Simulation summary

When the reaction HCl(g) → HCl(surface, split or whole) on hexagonal La2O3(0001) + 1.7 HCl/nm² (adsorbed on the bare surface) (1.20 nm² surface cell) is calculated with r²SCAN+rVV10 (remark: not checked against measurements), the mean reaction energy between zero coverage and this coverage is -2.10 eV and the mean ΔE_rxn from 0.8 nm⁻² up to this coverage is -2.21 eV. We ran RPBE//r²SCAN+rVV10 on the reaction NH2(surface) + 1/2 Cl2(g) → Cl(surface) + 1/2 N2(g) + H2(g) on GaN(0001) having three Ga–NH2 and one Ga–NH3 per four top-layer Ga atoms, with 5.7 Ga–NH2 per nm² then converted to Ga–Cl (1.05 nm² surface cell) (remark: not checked against measurements; the polar slab has an unscreened field) and found that its mean reaction energy between zero coverage and this coverage is -1.02 eV. When the reaction HBr(g) → Br(surface) + 1/2 H2(g) on silver (111) surface, bare before adsorption, with 13.9 × 10¹⁴ Br atoms/cm² adsorbed (0.86 nm² surface cell) is calculated with r²SCAN+rVV10 (remark: this method missed its lab check; a rebuilt layer, which a real surface needn't reach), the mean reaction energy between zero coverage and this coverage is -0.82 eV. We ran r²SCAN+rVV10 on the reaction H(surface) + HBr(g) → Br(surface) + H2(g) on H-terminated Ge(110) (one H per top Ge atom) with 4.4 H per nm² replaced by Br (1.36 nm² surface cell) (remark: this method missed its lab check on metals) and found that its mean reaction energy between zero coverage and this coverage is -0.86 eV and its mean ΔE_rxn from 2.2 nm⁻² up to this coverage is -0.81 eV. We ran rev-vdW-DF2//r²SCAN+rVV10 on the reaction H2S(g) → S(surface) + H2(g) on rhodium (111) surface, bare before adsorption, with 16.1 × 10¹⁴ S atoms/cm² adsorbed (0.75 nm² surface cell) (remark: r2SCAN+rVV10 missed its lab check; a rebuilt layer, which a real surface needn't reach; r2SCAN+rVV10's magnetism here may be an artefact) and found that its mean reaction energy between zero coverage and this coverage is -1.20 eV. When the reaction HI(g) → I(surface) + 1/2 H2(g) on gold (100) surface, bare before adsorption, with 8.9 × 10¹⁴ I atoms/cm² adsorbed (1.34 nm² surface cell) is calculated with RPBE//r²SCAN+rVV10 (remark: r2SCAN+rVV10 missed its lab check; a rebuilt layer, which a real surface needn't reach), the mean reaction energy between zero coverage and this coverage is -0.30 eV. We ran r²SCAN+rVV10 on the reaction 1/2 O2(g) → O(surface) on initially bare CoSi2(111), ending in a Si-Co-Si trilayer, after adsorbing 12.8 O per nm² (1.10 nm² cell) (remark: not checked against measurements; a rebuilt layer, which a real surface needn't reach) and found that its mean reaction energy between zero coverage and this coverage is -4.14 eV and its mean ΔE_rxn from 8.2 nm⁻² up to this coverage is -4.60 eV. We ran HSE06//r²SCAN+rVV10 on the reaction 1/2 O2(g) → O(surface) on GaAs(110) slab, initially bare, with O surface coverage of 17.7 atoms per square nanometre (1.35 nm² surface cell) (remark: r2SCAN+rVV10 missed its lab check on metals; a rebuilt layer, which a real surface needn't reach) and found that its mean reaction energy between zero coverage and this coverage is -2.26 eV and its mean ΔE_rxn from 13.3 nm⁻² up to this coverage is -1.98 eV. When the reaction OH(surface) + 1/2 F2(g) → F(surface) + 1/2 O2(g) + 1/2 H2(g) on F-for-OH exchanged Si(111) (5.2 per nm²) starting from one OH on every top Si (1.15 nm² surface cell) is calculated with r²SCAN+rVV10 (remark: this method missed its lab check on metals), the mean reaction energy between zero coverage and this coverage is -0.65 eV. When the reaction S(g) → S(surface) on initially bare Nb(110), after adsorbing 13.0 S per nm² (0.92 nm² cell) is calculated with rev-vdW-DF2//r²SCAN+rVV10 (remark: r2SCAN+rVV10 missed its lab check; a rebuilt layer, which a real surface needn't reach), the mean reaction energy between zero coverage and this coverage is -5.75 eV. We ran RPA@PBEsol//r²SCAN+rVV10 on the reaction HF(g) → HF(surface, split or whole) on α-quartz SiO2(10-10) with 7.6 vicinal silanols per nm², after adsorbing 1.5 HF per nm² (1.31 nm² surface cell) (remark: not checked against measurements) and found that its mean reaction energy between zero coverage and this coverage is -0.70 eV. We ran r²SCAN+rVV10 on the reaction NH3(g) → N(surface) + 3/2 H2(g) on iridium (100) surface, bare before adsorption, with 0.9 × 10¹⁴ N atoms/cm² adsorbed (1.18 nm² surface cell) (remark: this method missed its lab check) and found that its mean reaction energy between zero coverage and this coverage is 0.71 eV. When the reaction OH(surface) + HBr(g) → Br(surface) + H2O(g) on hydroxylated bixbyite Y2O3 (111) slab, 3.1 bridging OH per nm², 1.0 OH per nm² replaced by Br (1.94 nm² surface cell) is calculated with r²SCAN+rVV10 (remark: not checked against measurements), the mean reaction energy between zero coverage and this coverage is -1.22 eV and the mean ΔE_rxn from 0.5 nm⁻² up to this coverage is -1.20 eV. When the reaction H(g) → H(surface) on initially bare 4H-SiC(11-20), after adsorbing 29.8 H per nm² (1.07 nm² cell) is calculated with RPBE//r²SCAN+rVV10 (remark: r2SCAN+rVV10 missed its lab check on metals; a rebuilt layer, which a real surface needn't reach), the mean reaction energy between zero coverage and this coverage is -2.83 eV. We ran RPBE//r²SCAN+rVV10 on the reaction 1/2 Br2(g) → Br(surface) on tungsten (110) surface, bare before adsorption, with 3.5 × 10¹⁴ Br atoms/cm² adsorbed (0.85 nm² surface cell) (remark: r2SCAN+rVV10 missed its lab check) and found that its mean reaction energy between zero coverage and this coverage is -2.13 eV and its mean ΔE_rxn from 1.2 nm⁻² up to this coverage is -2.13 eV. We ran rev-vdW-DF2//r²SCAN+rVV10 on the reaction O(g) → O(surface) on O/Si0.5Ge0.5(100)-p(2×2) (buckled dimers) at 1.6 O nm⁻², from the clean surface (1.23 nm² surface cell) (remark: r2SCAN+rVV10 missed its lab check on metals; a rebuilt layer, which a real surface needn't reach; one random arrangement of the alloy) and found that its mean reaction energy between zero coverage and this coverage is -6.78 eV. When the reaction HBr(g) → HBr(surface, split or whole) on HBr/SnO2(110) (rutile, 7.0 molecules nm⁻² adsorbed on the clean surface) (1.29 nm² surface cell) is calculated with RPBE//r²SCAN+rVV10 (remark: not checked against measurements; a rebuilt layer, which a real surface needn't reach; sensitive to the slab's thickness), the mean reaction energy between zero coverage and this coverage is -0.75 eV and the mean ΔE_rxn from 4.7 nm⁻² up to this coverage is 0.07 eV. We ran rev-vdW-DF2//r²SCAN+rVV10 on the reaction O(surface) + H2S(g) → S(surface) + H2O(g) on initially bare α-Al2O3(0001), after replacing 5.1 O per nm² by S (1.37 nm² surface cell) (remark: not checked against measurements; a rebuilt layer, which a real surface needn't reach) and found that its mean reaction energy between zero coverage and this coverage is 0.56 eV and its mean ΔE_rxn from 2.9 nm⁻² up to this coverage is 0.56 eV. We ran HSE06//r²SCAN+rVV10 on the reaction HF(g) → HF(surface, split or whole) on SrO-terminated tetragonal SrTiO3(001), initially clean, with 5.0 HF nm⁻² adsorbed (1.21 nm² surface cell) (remark: not checked against measurements; a rebuilt layer, which a real surface needn't reach) and found that its mean reaction energy between zero coverage and this coverage is -1.86 eV and its mean ΔE_rxn from 2.5 nm⁻² up to this coverage is -1.65 eV. We ran r²SCAN+rVV10 on the reaction O(surface) + 2 HBr(g) → 2 Br(surface) + H2O(g) on initially unmodified, bare monoclinic WO3(001) in which 1.8 O per square nanometre have each given way to 2 Br (1.08 nm² surface cell) (remark: not checked against measurements) and found that its mean reaction energy between zero coverage and this coverage is -0.77 eV and its mean ΔE_rxn from 0.9 nm⁻² up to this coverage is -0.98 eV. When the reaction N(surface) + 3 HF(g) → 3 F(surface) + NH3(g) on β-Si3N4(0001) slab first terminated by 6.0 F and 6.0 NH per nm², now with 3 additional F in place of each of 2.0 N per nm² (1.50 nm² surface cell) is calculated with HSE06//r²SCAN+rVV10 (remark: not checked against measurements; a rebuilt layer, which a real surface needn't reach), the mean ΔE_rxn from 1.3 nm⁻² up to this coverage is -2.27 eV. When the reaction HCl(g) → HCl(surface, split or whole) on (0001) surface of AlN, three quarters of its topmost aluminum atoms capped by NH2 and the remainder by NH3, following adsorption of 4.0 HCl per square nanometer (1.00 nm² surface cell) is calculated with HSE06//r²SCAN+rVV10 (remark: not checked against measurements; the polar slab has an unscreened field), the mean reaction energy between zero coverage and this coverage is -1.16 eV and the mean ΔE_rxn from 2.0 nm⁻² up to this coverage is -0.94 eV. We ran r²SCAN+rVV10 on the reaction 1/2 N2(g) → N(surface) on rearranged bare C54-TiSi2(001) carrying 7.7 adsorbed N per nm² (1.57 nm² surface cell) (remark: not checked against measurements; a rebuilt layer, which a real surface needn't reach) and found that its mean reaction energy between zero coverage and this coverage is -1.65 eV and its mean ΔE_rxn from 5.1 nm⁻² up to this coverage is -1.58 eV. When the reaction H2S(g) → S(surface) + H2(g) on otherwise bare NiSi(010) slab (Pnma, with b the smallest lattice parameter) carrying 7.1 S adatoms per nm² (1.13 nm² surface cell) is calculated with r²SCAN+rVV10 (remark: not checked against measurements; a rebuilt layer, which a real surface needn't reach; the starting surface has a lower form), the mean reaction energy between zero coverage and this coverage is -1.69 eV.